cleavage of the Ge–O bond by H$_2$O$_2$ (O–O bond retained) in water for the Ge(OGeH$_3$)(OH)$_2$-OGeH$_3$ cluster model of GeO$_2$, associative pathway, 3 additional explicit waters, etchant concentration 1 mol/L by B3LYP-D4/C-PCM (remark: this method missed its lab check; a lower path may exist) => Gibbs energy rise at 25 °C (between the two points that set ωB97M-V's barrier) 67.8 kJ/mol
amorphous phase of In-Ga-Zn-O with 4:1:1 cation stoichiometry, O atom (bonded to 3 In; 3.02 Å from the defect) at interstitial H (charge +1; as a hydroxyl; nearest metals Zn at 2.5 Å, In at 2.6 Å, Ga at 2.6 Å, In at 2.7 Å and In at 3.0 Å) by HSE06 on r²SCAN geometries (remark: such values missed their lab check; a learned potential made the glass) => quadrupole coupling C_Q of ¹⁷O 3.42 MHz
MgO/BeO superlattice (rock salt, (001) orientation), alternating 5 and 1 cation planes, zero stress by DFT (PBEsol) (remark: not checked against measurements) => energy relative to 0.833 rock-salt MgO + 0.167 wurtzite BeO 192.3 meV per formula unit
dissociative electron ionisation of an isolated Zn(OH)$_2$ molecule into Zn(OH)⁺, neutral OH and 2 outgoing electrons by CCSD(T)//ωB97X-D3(BJ) (remark: not checked against measurements) => thermochemical threshold energy at 0 K 12.95 eV